{"compound": "CuAuGa2O4", "space_group": "P-6m2", "system": "at 600 K", "method": "r²SCAN", "median free path (heat carriers) [nm]": 32, "median speed (heat carriers) [km/s]": 2.9, "median lifetime (heat carriers) [ps]": 12}
{"compound": "trigonal Sr3Te2Se", "space_group": "P-3m1", "system": "at a temperature of 300 K", "method": "r2SCAN+rVV10", "median free path (heat carriers) [nm]": 27, "median speed (heat carriers) [km/s]": 1.8, "median lifetime (heat carriers) [ps]": 14}
{"compound": "orthorhombic Gd2GeO5", "space_group": "Pnma", "system": "at a temperature of 300 K", "method": "r²SCAN", "median free path (heat carriers) [nm]": 78, "median speed (heat carriers) [km/s]": 2.9, "median lifetime (heat carriers) [ps]": 24}
{"compound": "tetragonal In2BiS4", "space_group": "P4/nnc", "system": "at a temperature of 600 K", "method": "r2SCAN+rVV10", "median free path (heat carriers) [nm]": 11, "median speed (heat carriers) [km/s]": 1.6, "median lifetime (heat carriers) [ps]": 7.4}
{"compound": "cubic BiBaF7", "space_group": "Pa-3", "system": "at a temperature of 300 K", "method": "r²SCAN", "median free path (heat carriers) [nm]": 7.7, "median speed (heat carriers) [km/s]": 1.6, "median lifetime (heat carriers) [ps]": 4.6}
{"compound": "Na4Ag2AsP", "space_group": "Amm2", "system": "at 300 K", "method": "r²SCAN", "median free path (heat carriers) [nm]": 11, "median speed (heat carriers) [km/s]": 2.1, "median lifetime (heat carriers) [ps]": 5.1}
{"compound": "tetragonal FeBiO4", "space_group": "I41md", "system": "at a temperature of 300 K", "method": "r2SCAN+U", "median free path (heat carriers) [nm]": 48, "median speed (heat carriers) [km/s]": 2.8, "median lifetime (heat carriers) [ps]": 15}
{"compound": "rhombohedral DyCsS2", "space_group": "R-3m", "system": "at a temperature of 600 K", "method": "r2SCAN+rVV10", "median free path (heat carriers) [nm]": 13, "median speed (heat carriers) [km/s]": 2.0, "median lifetime (heat carriers) [ps]": 5.5}
{"compound": "rhombohedral NiSiF6 (nickel fluosilicate)", "space_group": "R-3", "system": "at a temperature of 300 K", "method": "r2SCAN+U", "median free path (heat carriers) [nm]": 36, "median speed (heat carriers) [km/s]": 3.6, "median lifetime (heat carriers) [ps]": 9.5}
{"compound": "tetragonal Cs8Ta6O19 (cesium hexatantalate)", "space_group": "I4/m", "system": "at a temperature of 600 K", "method": "r²SCAN", "median free path (heat carriers) [nm]": 3.3, "median speed (heat carriers) [km/s]": 1.3, "median lifetime (heat carriers) [ps]": 2.9}
{"compound": "O3-type sodium chromite", "system": "at a temperature of 300 K", "method": "r2SCAN+U", "median free path (heat carriers) [nm]": 28, "median speed (heat carriers) [km/s]": 4.1, "median lifetime (heat carriers) [ps]": 6.2}
{"compound": "orthorhombic Ba3SeS2", "space_group": "Immm", "system": "at a temperature of 600 K", "method": "r2SCAN+rVV10", "median free path (heat carriers) [nm]": 26, "median speed (heat carriers) [km/s]": 1.9, "median lifetime (heat carriers) [ps]": 12}